Calculated properties

Task: estimate the r2SCAN+U result for the Sn2MnO6 (100) surface (Pbcn).
Answer: surface energy σ 1.75 J/m2